CuZn4 (P3m1) by r²SCAN → net magnetic moment μ 0.00 μB/atom
Rb2Ac2Bi2O (I4/mmm) by r2SCAN+rVV10 → net magnetic moment μ 0.00 μB/atom
NbFeRa₂O₆ (#186) by r²SCAN → net magnetic moment μ 0.00 μB/atom
CoThC₂ (#38) by r²SCAN → net magnetic moment μ 0.00 μB/atom
CaCs₂H₂F₂ (#139) by r2SCAN+rVV10 → net magnetic moment μ 0.00 μB/atom
CsOH (Pnma) by PBE0 → net magnetic moment μ 0.00 μB/atom
Bi₂PbPt₂Sb (#6) by r2SCAN+rVV10 → net magnetic moment μ 0.00 μB/atom
Ga₄CoTh (#63) by r2SCAN+rVV10 → net magnetic moment μ 0.00 μB/atom